Computed values

* Cd4Zn2Se3STe2 (C2, No. 5): DFT-HSE06 volume 28.3 Å³ per atom
* ScBiSbInO6 (R3): SevenNet-0 (machine-learned potential) volume 15.0 Å³ per atom
* CsLi2TeI (I4mm, No. 107): PET-OMAD-S (machine-learned potential) volume 32.3 Å³ per atom
* LaIr2B2N (I4/mmm), +0.8% uniaxial strain along [001]: SCAN+rVV10 volume 12.5 Å³ per atom